Calculated properties

| compound | space group | system | functional | remark | result |
|---|---|---|---|---|---|
| amorphous indium gallium zinc oxide with an atomic ratio of In:Ga:Zn = 1:1:2 | - | O atom (neighbours Ga at 1.85 Å (which has 4 O), In at 2.08 Å (5 O), In at 2.19 Å (4 O); 3.57 Å from the defect) at an O vacancy (charge 0; the missing O was bonded to 1 In, 1 Ga and 2 Zn; nearest metals Zn at 1.6 Å, In at 1.9 Å, Zn at 2.3 Å, Ga at 2.5 Å and Zn at 3.2 Å) | r2SCAN meta-GGA | such values missed their lab check; a learned potential made the glass; it may ionize in a larger cell; includes a lasting rearrangement of the glass | oxygen-17 quadrupolar coupling C_Q 4.36 MHz; η (EFG) 0.57 |
| amorphous SiO$_2$ film surface with an areal OH density of 4.1/nm² | - | tricarbonyl(trimethylenemethane)ruthenium adsorbed on a full inhibitor layer of acetic acid (bound by AcOH + OH* → C2H3O2* + H2O; 3.4 per nm²), 1.45 nm² slab cell, gas phase at 10 Pa | transition-state theory on optB88-vdW//r²SCAN+rVV10 | not checked against measurements; one patch of a glass that a learned potential made; the slab has a lower form; with estimated vibrations | base-10 logarithm of the equilibrium fractional coverage of the intact adsorbate at 250 °C, without reactions -6.8 |
| cubic Y$_2$O$_3$ | - | Zn at the Y position (ZnY), substitutional on Wyckoff letter d (multiplicity 24), surrounded by 6 oxygen atoms averaging 2.28 Å away | HSE06 hybrid DFT | the carriers may be the host's own; a charge may not be stable; the host's gap may be too narrow; not checked against measurements | trap level E$_t$ − E$_v$ (-/3-) 5.34 eV; trap depth E$_c$ − E$_t$ (-/3-) 0.32 eV |
| the gas-phase reaction ZnH(SiMe3) → Zn + SiHMe3 | - | - | PBE0-D3(BJ) | not checked against measurements | ΔrH(298 K) -13.2 kJ/mol; ΔS$_{rxn}$ at 298 K and 1 bar 106 J/(mol K) |
| Si(111) with a full layer of Cl, one on each top Si atom | - | removal of one surface atom as SiCl(g), surface unit cell of 1.15 nm² | r²SCAN+rVV10 | not checked against measurements; an upper bound | energy cost of removal at the easiest site found, with any ligands abstracted from the surface 6.27 eV |
| gaseous WCl5(AsH3) | - | name: (arsine)pentachlorotungsten | binary-encounter-Bethe (BEB) theory on Hartree-Fock orbitals with an ωB97M-V threshold | not checked against measurements; its ionization threshold is unsure; Hartree-Fock's electronic state may differ from DFT's | total electron-impact ionization cross section at 70 eV 23.6 Å²; total electron-impact ionization cross section at 100 eV 22.7 Å²; total electron-impact ionization cross section at 200 eV 17.6 Å²; total electron-impact ionization cross section at 500 eV 10.2 Å²; total electron-impact ionization cross section at 1000 eV 6.10 Å² |
| B4 ZnO | - | Li at the Zn position (LiZn), 1×10²⁰ cm⁻³ of defects in the -1 charge state, neglecting phonon-carrier scattering | r²SCAN + T-matrix and Boltzmann transport | this method missed its lab check on dopants that give free carriers; the defect's scattering is probably a little low; the longest shear waves are probably too slow | mode-averaged phonon-defect scattering rate at 0.5 THz with only the interatomic force constants (IFCs) perturbed 0.0064 ns⁻¹; mode-averaged phonon-defect scattering rate at 1 THz with only the interatomic force constants (IFCs) perturbed 0.11 ns⁻¹ |
| dissociation of adsorbed CH$_2$OH into adsorbed CHOH and H on the Si/Ti-terminated Ti$_5$Si$_3$(0001) surface | - | - | harmonic transition-state theory on r²SCAN+rVV10//rev-vdW-DF2 | the same calculation in rev-vdW-DF2 missed its lab check on barriers; run without spin, with rev-vdW-DF2's change with spin added; the program warned about an electronic state; the barrier may be too low, as DFT didn't follow the whole path | log10(k$_1$/s⁻¹), forward step, T = 200 °C 3.0; log10(k$_1$/s⁻¹), forward step, T = 300 °C 4.8; log10(k$_1$/s⁻¹), forward step, T = 400 °C 6.1; common logarithm of the rate constant of the back reaction in s⁻¹ per site, at 300 °C and unit coverages -2.8 |
| ZrCp(NMe2)3 adsorbed on bare Cu(111) | - | molecular adsorbate, areal density 0.67 nm⁻² | rev-vdW-DF2 | the same calculation in r2SCAN+rVV10 missed its lab check | E$_{ad}$ (negative values indicate attraction to the surface) -1.19 eV |
| amorphous Si2N2O | - | one H2O molecule | transition-state theory on r²SCAN on r²SCAN+rVV10 geometries | not checked against measurements; a learned potential made the glass; may hold only below about 10^2 Pa; for the intact gas, which may also react with the glass; uncertain by an order of magnitude or more; a real film may be far more permeable; in some cells the gas reacts beyond the saddle | base-10 logarithm of the dilute-gas permeability P in mol/(m s Pa) at 25 °C, median across 5 cells -67.7 |
| elementary step Nb(CH$_3$)$_2$Cl* + * → Nb(CH$_3$)$_2$* + Cl* on NbSi$_2$(10-12) with Si termination | - | - | r²SCAN+rVV10//rev-vdW-DF2 | the same calculation in rev-vdW-DF2 missed its lab check; the surface itself rearranges | activation energy from the adsorbed reactant 0.87 eV |
| monoclinic ordered Hf$_{0.5}$Zr$_{0.5}$O$_2$ | Pc, #7 | Cu at the Hf position (CuHf), polar orthorhombic phase, Hf and Zr in alternate (001) planes, charge -1, spin 1, about C1 symmetry, nucleus: O with 2 Zr at 2.07 to 2.17 Å and 1 Hf at 2.15 Å, 2.44 Å from the atom with the most spin | DD-PBE0 on HSE06 geometries | - | isotropic ¹⁷O hyperfine constant A$_{iso}$ -6.14 MHz; ¹⁷O anisotropic hfi parameter (A∥ − a)/2 -3.91 MHz; e²qQ/h for ¹⁷O -1.69 MHz; spin density integrated over the atom's Voronoi cell 0.044 electrons |
| HF/δ-Ni$_2$Si(100) (Ni-terminated, axes b < a < c) | - | - | r²SCAN+rVV10//rev-vdW-DF2 | the same calculation in rev-vdW-DF2 missed its lab check on binding energies | ΔG$_{ads}$ (harmonic approximation, 200 °C, 10 Pa) 0.57 eV; ΔG$_{ads}$ (harmonic approximation, 300 °C, 10 Pa) 0.77 eV; ΔG$_{ads}$ (harmonic approximation, 400 °C, 10 Pa) 0.96 eV |
| a shorted capacitor of polar (Pca21) Hf0.5Zr0.5O2 (001) between Ru(0001) electrodes | - | 8 cation planes thick, ordered alloy, hcp Ru strained to fit the film, abrupt single-domain model, polarization counted from cubic fluorite | TASK on r²SCAN+rVV10 geometries | not checked against measurements; the electrode is strained by up to 5.9% | normal component of the electric field within the film (negative if directed against the polarisation) 1.6 MV/cm |
| atomic oxygen on clean a-InGaZnO$_4$ | - | 0.86/nm² coverage | r²SCAN+rVV10 | one small patch, and a learned potential made the glass; a bond of the surface opens | surface preparation energy (distortion to the adsorption geometry) 1.62 eV; interaction energy of adsorbate and substrate frozen in their adsorbed geometries -4.03 eV; nonlocal dispersion contribution to the adsorption energy -0.06 eV; ΔZPVE upon adsorption 0.08 eV; harmonic wavenumber of the highest-frequency adsorbate mode 858 1/cm |
| free-standing Hf$_{0.5}$Zr$_{0.5}$O$_2$ slab (parent phase: tetragonal P42/nmc, orientation: (101), cation layers: 6) | - | indexed on a 3.6 × 3.6 × 5.2 Å cell, Hf and Zr in alternate planes, bare, doped with 1 Ge for Hf per 45 Å² cell, dopants in the outermost cation layer | PBEsol on r²SCAN+rVV10 geometries | the same calculation in r2SCAN+rVV10 missed its lab check | segregation energy from the film's middle (negative if favorable) 0.052 eV per Ge |